r2SCAN on HSE06 geometries predicts that Al_Y in cubic yttrium sesquioxide (charge +1, spin 1/2, on the Y site with 6 O at a mean 2.28 Å, about C1 symmetry, nucleus: Y with 6 O at 2.23 to 2.39 Å, 2.23 Å from the atom with the most spin) (remark: the isotropic part lacks core polarization) has an A_iso(⁸⁹Y) of 8.80 MHz and a ⁸⁹Y dipolar hyperfine coupling constant T (A∥ = A_iso + 2T) of 0.21 MHz.